Simulation summary

Task: estimate the HSE06 result for a vacancy of Al in alpha-Al2O3 (R-3c) (charge 0, spin 3/2, about C3 symmetry, nucleus: Al with 6 O at 1.76 to 2.08 Å, 1.94 Å from the atom with the most spin, mean of 3 alike) (remark: the ground state is unsure; the isotropic part lacks core polarization).
Answer: isotropic hyperfine parameter a for ²⁷Al -5.44 MHz and ²⁷Al anisotropic hyperfine constant b (A∥ = a + 2b) 0.45 MHz

Task: estimate the r²SCAN on HSE06 geometries result for a C_{Al} center in Al1 N1 (charge 0, spin 1/2, about Cs symmetry, nucleus: Al with 4 N at 1.87 to 1.94 Å, 2.62 Å from the atom with the most spin, mean of 2 alike) (remark: the isotropic part lacks core polarization).
Answer: isotropic hyperfine parameter a for ²⁷Al 40.4 MHz and ²⁷Al anisotropic hyperfine constant b (A∥ = a + 2b) 2.32 MHz